Simulation summary

NbVWRu (F-43m) by r2SCAN -> distance between the nearest niobium and ruthenium atoms 2.70 Å, distance between the nearest niobium and tungsten atoms 2.70 Å, distance between the nearest vanadium and tungsten atoms 2.70 Å
BaCu₂BiSb (No. 129) by r2SCAN+rVV10 -> distance between the nearest copper and antimony atoms 2.59 Å, distance between the nearest copper and bismuth atoms 2.80 Å, distance between the nearest barium and copper atoms 3.44 Å
LaAuSb₂ (No. 129) by r2SCAN+rVV10 -> distance between the nearest gold and antimony atoms 2.84 Å, nearest-neighbour Sb–Sb distance 3.14 Å, distance between the nearest lanthanum and antimony atoms 3.27 Å
Ag₃CmS₃ (No. 148) by r2SCAN -> distance between the nearest silver and sulfur atoms 2.61 Å, Cm–S nearest-neighbor distance 2.81 Å
Cs₃Pb₂F₇ (No. 139) by r2SCAN -> distance between the nearest lead and fluorine atoms 2.40 Å, distance between the nearest cesium and fluorine atoms 2.85 Å
HoBi (Fm-3m) by r2SCAN+rVV10 -> distance between the nearest holmium and bismuth atoms 3.12 Å
LaHfN2 (R-3m) by r2SCAN -> distance between the nearest hafnium and nitrogen atoms 2.26 Å, distance between the nearest lanthanum and nitrogen atoms 2.62 Å
GdSi2 (P6/mmm) by r2SCAN -> nearest-neighbour Si–Si distance 2.34 Å, distance between the nearest gadolinium and silicon atoms 3.10 Å